Calculated properties

crystal	space group	case	theory	remark	result	experimental value
In6Ti5	Immm, orthorhombic	neutral titanium vacancy (V_Ti) (site 3 of 3), 33-atom host supercell, Ti-rich regime	LDA	doubtful: it includes the strain energy of another functional's geometry	defect formation enthalpy ΔHf 1.60 eV	-
double perovskite Bi2MnNiO6	P2_1/c, monoclinic	neutral antisite manganese on the nickel sublattice (Mn_Ni), vs. pure elements, 40 atoms/cell	r2SCAN	-	defect formation enthalpy ΔHf -1.78 eV	-
Ge2Ru2Sr	Fddd, orthorhombic	-	PBEsol+DMFT	-	long-time d-shell moment in the paramagnet (maximum over sites) 0.074 μ_B; max. instantaneous d moment 1.420 μ_B; effective mass enhancement 1.136	-
Cu2Mg3Rh(110) surface	P4/mmm, tetragonal	slab thickness = 6.6 Å	PBEsol	-	calculated bandgap energy 0.00 eV	-
Ba2NiO4(001) surface	I4/mmm, tetragonal	slab thickness = 12.9 Å	r2SCAN+rVV10	-	workfunction 3.19 eV	-
TaWMo2N4	C2	neutral C interstitial, 24-atom cell, from the pure elements	HSE06	doubtful: it includes the strain energy of another functional's geometry	defect formation enthalpy ΔHf 2.94 eV	-
1T-Te2Zr	P-3m1, trigonal	-	r2SCAN+rVV10	-	length of lattice vector a 3.983 angstrom; c-axis lattice parameter 6.739 angstrom	a = 3.94 Å (CdI2 type)
GeNbSi2Ta2Ti3	Amm2, orthorhombic	-	PBEsol	-	speed of sound (longitudinal, polycrystalline) 5.974 km s⁻¹; transverse wave speed cT in a polycrystalline solid 3.266 km s⁻¹; Debye temperature (elastic) 433.6 K	-
Cd6SSe7Zn2	P3m1, trigonal	neutral selenium vacancy (V_Se) (site 4 of 7), vs. pure elements, 48 atoms/cell	r2SCAN+D3(BJ)-ATM	doubtful: it includes the strain energy of another functional's geometry	defect formation enthalpy ΔHf 2.99 eV	-
Ba2O6SrU	R-3, rhombohedral	neutral barium vacancy (V_Ba), periodic cell with 30 atoms	r2SCAN	-	net spin magnetisation per cell 2 μ_B; highest spin moment of any atom 0.180 μ_B	-
In2Ti2O7	C2/m	-	PBEsol	-	wavenumber of the lowest-lying optical phonon at the Brillouin zone centre (negative if imaginary) 100.8 1/cm; average high-frequency dielectric constant 4.551; orientationally averaged refractive index in the long-wavelength limit 2.133	-
AlCu2Pt	I-4m2, tetragonal	-	PBEsol	-	density of states N(E) averaged over approximately EF ± 0.2 eV 0.330 states/eV per atom; average Fermi velocity 7.883 10⁵ m/s; G_VRH 58.03 GPa; E_Hill 157.8 GPa; single-crystal elastic constant C11 229.6 GPa; single-crystal elastic constant C12 156.8 GPa	-
CrW3	Fm-3m, cubic	-	PBEsol	-	single-crystal elastic constant C44 132.0 GPa; Voigt-Reuss-Hill Poisson ratio ν_VRH 0.297; speed of sound (longitudinal, polycrystalline) 5.414 km s⁻¹; transverse wave speed cT in a polycrystalline solid 2.909 km s⁻¹; Debye temperature (elastic) 395.1 K	-
Hf5Zr3C8	P3m1	neutral Zr vacancy (site 2 of 3), 48-atom cell, from the pure elements	r2SCAN	-	defect formation enthalpy ΔHf 8.03 eV	-
TlSe-type InGaSe2	I4/mcm	(100) surface, 4.1 Å film	LDA	-	surface energy σ 0.40 J/m2	-
AlGaIn2Te4(100) surface	I-42m, tetragonal	slab thickness = 4.1 Å	N12	-	ionization energy 4.86 eV	-